DFT results

Q: What does r2SCAN+D4 give for Si5Br12 (space group R3)?
A: The formation enthalpy is -0.78 eV per atom.

Task: estimate the r2SCAN+U+rVV10 result for FeMoCl6 (space group P2).
Answer: formation enthalpy -1.15 eV per atom

Task: estimate the DFT (PBE) result for PrBeSi (space group P63/mmc).
Answer: formation enthalpy -0.57 eV per atom

Q: What does r2SCAN+U+rVV10 give for MnSbF8 (space group P2_1)?
A: The formation enthalpy is -2.52 eV per atom.

Task: estimate the DFT (PBE) result for V2Co3IrGa2 (space group P-4m2).
Answer: formation enthalpy -0.33 eV per atom

Task: estimate the DFT (r2SCAN) result for K2PdH6 (space group Fm-3m).
Answer: formation enthalpy -0.29 eV per atom

Q: What does DFT (PBE) give for Lu2W3O12 (space group R32)?
A: The formation enthalpy is -2.66 eV per atom.

Task: estimate the DFT (r2SCAN) result for K2ThO3 (space group C2/c).
Answer: formation enthalpy -2.81 eV per atom

Q: What does r2SCAN+U give for MnAu(SO4)2 (space group P-1)?
A: The formation enthalpy is -1.40 eV per atom.

Q: What does DFT (r2SCAN) give for SrEu(CO3)2 (space group P3m1)?
A: The formation enthalpy is -2.39 eV per atom.

Task: estimate the r2SCAN+U result for BaFe2O4 (space group P-62m).
Answer: formation enthalpy -2.16 eV per atom

Q: What does r2SCAN+rVV10 give for BaZnCl4 (space group Pnna)?
A: The formation enthalpy is -2.23 eV per atom.

Task: estimate the hybrid DFT (HSE06) result for Li4SiO4 (space group P-43n).
Answer: formation enthalpy -2.38 eV per atom
As measured, Li4SiO4 (P21/m) has a formation enthalpy of -552.5 kcal/mol, or -2.6621 eV/atom (298 K, crystalline, from the elements).

Task: estimate the r2SCAN+rVV10 result for Li3CrTcO5 (space group P1).
Answer: formation enthalpy -2.17 eV per atom

Q: What does DFT (r2SCAN) give for YScGe (space group P4/nmm)?
A: The formation enthalpy is -0.83 eV per atom.

Q: What does r2SCAN+D4 give for AsF5 (space group P6_3/mmc)?
A: The formation enthalpy is -2.23 eV per atom.